{"formula": "zinc blende InP", "sg": "#216", "case": "Cd substituting for In paired with P on the In site, in the q = -1 charge state", "xc": "r2SCAN meta-GGA", "remark": "such values missed their lab check, which had only other elements; one k-point can split like atoms by about 0.3 eV", "initial-state In 3d BE shift vs. pristine bulk (one atom at 4.7 Å from the defect center, lower-valued of 2 distinct environments there) [eV]": -0.43, "initial-state chemical shift of the indium 3d binding energy, referenced to the perfect lattice, for the atom with the higher value of 2 distinct kinds lying 4.7 Å from the centre of the defect [eV]": -0.17, "P 2p binding energy shift relative to defect-free bulk in the initial-state approximation (single atom 4.8 Å from the defect centre) [eV]": -0.21, "P 2p binding energy shift relative to defect-free bulk in the initial-state approximation (single atom 5.0 Å from the defect centre) [eV]": -0.42, "In 3d binding energy shift relative to defect-free bulk in the initial-state approximation (single atom 5.2 Å from the defect centre) [eV]": -0.41, "P 2p binding energy shift relative to defect-free bulk in the initial-state approximation (single atom 5.3 Å from the defect centre) [eV]": -0.18}
{"formula": "c-In2O3", "case": "Zr substituting for In paired with an interstitial F atom, In site (6 × O, 2.13–2.23 Å), q = 0", "xc": "r2SCAN meta-GGA", "remark": "such values missed their lab check, which had only other elements", "initial-state EB(defective) − EB(pristine) for In 3d, averaged over 2 atoms 2.9 Å from the defect center [eV]": 0.04, "In 3d binding energy shift relative to defect-free bulk in the initial-state approximation (single atom 3.1 Å from the defect centre) [eV]": 0.15, "In 3d binding energy shift relative to defect-free bulk in the initial-state approximation (single atom 3.9 Å from the defect centre) [eV]": -0.17, "In 3d binding energy shift relative to defect-free bulk in the initial-state approximation (single atom 4.2 Å from the defect centre) [eV]": 0.16, "In 3d binding energy shift relative to defect-free bulk in the initial-state approximation (single atom 5.3 Å from the defect centre) [eV]": -0.20}
{"formula": "CuAu-type InGaAs2", "case": "Pd substituting for Ga, (001) layers occupied alternately by In and Ga (in practice a mostly random solid solution), charge q = +1", "xc": "r2SCAN meta-GGA", "remark": "such values missed their lab check, which had only other elements; one k-point can split like atoms by about 0.3 eV", "initial-state EB(defective) − EB(pristine) for In 3d, averaged over 4 atoms 4.0 Å from the defect center [eV]": 0.21, "initial-state EB(defective) − EB(pristine) for Ga 2p, averaged over 2 atoms 4.2 Å from the defect center [eV]": 0.11, "initial-state EB(defective) − EB(pristine) for In 3d, averaged over 4 atoms 4.2 Å from the defect center [eV]": 0.16, "Ga 2p binding energy shift relative to defect-free bulk in the initial-state approximation (single atom 4.3 Å from the defect centre) [eV]": -0.09}